DFT results

intermediate in H3O⁺-mediated acid hydrolysis of the In-Sb bond of In(OH)2(H2O)-SbH2, an InSb cluster model, in aqueous solution, 3 further explicit waters, etchant at 1 mol/L, hydrolysis; at this point: with the bond whole and no new group other than water on the metal; ωB97M-V/SMD//B3LYP-D4; WBI of the In–Sb bond to the leaving group: 0.54; IAO atomic charge on the departing Sb atom: 0.56 e